Calculations on Mo on Si sites at the (211) twin boundary in C11b WSi2 (areal solute density 1/0.85 nm⁻²) with DFT (PBEsol) (remark: not checked against measurements) yield a segregation energy at the most stable site, relative to a substitutional site in bulk WSi2 (negative = favorable segregation) of -3.23 eV.